## (110) cubic HfPtCuIn surface [F-43m], 9.1 Å thin film
HSE06 results
E_vac − E_F: 4.29 eV